Calculated properties

ωB97M(2)//PBE0-D3(BJ) gives the gas-phase reaction Al(iPr-fmd)3 → Al(iPr-fmd)2 + iPr-fmd (iPr-fmd: N,N'-diisopropylformamidinato) (remark: not checked against measurements) a DH_298 (bond dissociation enthalpy) of 479.7 kJ/mol.
unimolecular rate theory on PBE0-D3(BJ) gives gaseous CH3N(CH3)CH2C(CH3)O (at 10 Pa with 100 Pa N₂ as the bath gas) (remark: the same calculation in ωB97M-V missed its lab check on main-group rates; faster routes may be missing) a log10 of an upper bound on the total one-step unimolecular decomposition rate in s⁻¹ at 100 °C of -19.7, a log10 of an upper bound on the total one-step unimolecular decomposition rate in s⁻¹ at 200 °C of -11.2, a log10 of an upper bound on the total one-step unimolecular decomposition rate in s⁻¹ at 300 °C of -5.7, a log10 of an upper bound on the total one-step unimolecular decomposition rate in s⁻¹ at 400 °C of -1.9 and a temperature at which the upper bound on the total single-step unimolecular decomposition rate constant reaches 0.01 s⁻¹ of 395 °C.